First-principles data

orthorhombic ScGe₂ (Cmcm) by TASK (remark: not checked against measurements) → total Fermi surface area, summed over both spins 23.7 Å⁻², average carrier speed at the Fermi level 8.87 ×10⁵ m/s, N(E_F) 0.343 states/(eV atom)
cubic LiAg₂Al (Fm3̄m) by RPBE (remark: not checked against measurements) → total Fermi surface area, summed over both spins 33.6 Å⁻², average carrier speed at the Fermi level 12.2 ×10⁵ m/s, N(E_F) 0.287 states/(eV atom)
tetragonal WSi₂ by TASK (remark: not checked against measurements) → total Fermi surface area, summed over both spins 5.62 Å⁻², average carrier speed at the Fermi level 8.35 ×10⁵ m/s, N(E_F) 0.0565 states/(eV atom)
cubic SnP by HSE06 hybrid DFT (remark: not checked against measurements) → total Fermi surface area, summed over both spins 33.2 Å⁻², average carrier speed at the Fermi level 15.7 ×10⁵ m/s, N(E_F) 0.283 states/(eV atom)
orthorhombic ScRuSi by r2SCAN + spin-orbit coupling (remark: not checked against measurements) → total Fermi surface area, summed over both spins 21.8 Å⁻², average carrier speed at the Fermi level 2.88 ×10⁵ m/s, N(E_F) 0.844 states/(eV atom)
hexagonal Li₂Pt (P6/mmm) by RPBE (remark: not checked against measurements; the lattice has imaginary phonons at 295 K in one or more functionals) → total Fermi surface area, summed over both spins 22.1 Å⁻², average carrier speed at the Fermi level 9.03 ×10⁵ m/s, N(E_F) 0.239 states/(eV atom)
B20 PtAl by DFT (PBEsol) (remark: not checked against measurements) → total Fermi surface area, summed over both spins 8.28 Å⁻², average carrier speed at the Fermi level 5.94 ×10⁵ m/s, N(E_F) 0.149 states/(eV atom)
CrB-type TaB by TASK (remark: not checked against measurements) → total Fermi surface area, summed over both spins 20.8 Å⁻², average carrier speed at the Fermi level 8.28 ×10⁵ m/s, N(E_F) 0.186 states/(eV atom)
D022-TiGa3 (I4/mmm) by DFT (PBEsol) (remark: not checked against measurements) → total Fermi surface area, summed over both spins 21.4 Å⁻², average carrier speed at the Fermi level 6.30 ×10⁵ m/s, N(E_F) 0.345 states/(eV atom)
AlB2-type TaB₂ (P6/mmm) by LAK (remark: not checked against measurements) → total Fermi surface area, summed over both spins 53.7 Å⁻², average carrier speed at the Fermi level 10.4 ×10⁵ m/s, N(E_F) 0.314 states/(eV atom)
cubic Li (Fm3̄m) by RPBE (remark: not checked against measurements) → total Fermi surface area, summed over both spins 31.7 Å⁻², average carrier speed at the Fermi level 8.56 ×10⁵ m/s, N(E_F) 0.517 states/(eV atom)
CsCl-type RuSi (Pm3̄m) by DFT (PBEsol) (remark: not checked against measurements) → total Fermi surface area, summed over both spins 18.4 Å⁻², average carrier speed at the Fermi level 11.4 ×10⁵ m/s, N(E_F) 0.128 states/(eV atom)
tetragonal Ta₂Si (I4/mcm) by LAK (remark: not checked against measurements) → total Fermi surface area, summed over both spins 19.0 Å⁻², average carrier speed at the Fermi level 4.86 ×10⁵ m/s, N(E_F) 0.443 states/(eV atom)
β-brass (CuZn) (Pm-3m) by LAK (remark: not checked against measurements) → total Fermi surface area, summed over both spins 42.5 Å⁻², average carrier speed at the Fermi level 14.1 ×10⁵ m/s, N(E_F) 0.234 states/(eV atom)
SrAu5 (P6/mmm) by r2SCAN meta-GGA (remark: not checked against measurements) → total Fermi surface area, summed over both spins 23.7 Å⁻², average carrier speed at the Fermi level 10.3 ×10⁵ m/s, N(E_F) 0.330 states/(eV atom)
hexagonal Ti₃AlC₂ (P6₃/mmc) by HSE06 hybrid DFT (remark: not checked against measurements) → total Fermi surface area, summed over both spins 15.2 Å⁻², average carrier speed at the Fermi level 5.43 ×10⁵ m/s, N(E_F) 0.241 states/(eV atom)
hexagonal HfRuP (P6̄2m) by HSE06 hybrid DFT (remark: not checked against measurements; the lattice has imaginary phonons at 295 K in one or more functionals) → total Fermi surface area, summed over both spins 15.8 Å⁻², average carrier speed at the Fermi level 3.60 ×10⁵ m/s, N(E_F) 0.523 states/(eV atom)
B2 ScAg (Pm-3m) by LAK (remark: not checked against measurements) → total Fermi surface area, summed over both spins 32.1 Å⁻², average carrier speed at the Fermi level 6.08 ×10⁵ m/s, N(E_F) 0.670 states/(eV atom)
V2GaC (P63/mmc) by r2SCAN + spin-orbit coupling (remark: not checked against measurements) → total Fermi surface area, summed over both spins 25.7 Å⁻², average carrier speed at the Fermi level 3.82 ×10⁵ m/s, N(E_F) 0.589 states/(eV atom)
Ti2AlC MAX phase (P63/mmc) by r2SCAN meta-GGA (remark: not checked against measurements) → total Fermi surface area, summed over both spins 18.5 Å⁻², average carrier speed at the Fermi level 5.31 ×10⁵ m/s, N(E_F) 0.305 states/(eV atom)
Ni2Ga3 (P-3m1) by DFT (PBEsol) (remark: not checked against measurements) → total Fermi surface area, summed over both spins 23.8 Å⁻², average carrier speed at the Fermi level 7.91 ×10⁵ m/s, N(E_F) 0.287 states/(eV atom)
FeB-type TiSi (Pnma) by r2SCAN + spin-orbit coupling (remark: not checked against measurements) → total Fermi surface area, summed over both spins 9.71 Å⁻², average carrier speed at the Fermi level 3.90 ×10⁵ m/s, N(E_F) 0.236 states/(eV atom)
L12 Cu₃Au by RPBE (remark: not checked against measurements) → total Fermi surface area, summed over both spins 32.8 Å⁻², average carrier speed at the Fermi level 10.2 ×10⁵ m/s, N(E_F) 0.296 states/(eV atom)
cubic LiRhAl₂ (Fm3̄m) by DFT (PBEsol) (remark: not checked against measurements) → total Fermi surface area, summed over both spins 36.7 Å⁻², average carrier speed at the Fermi level 8.79 ×10⁵ m/s, N(E_F) 0.366 states/(eV atom)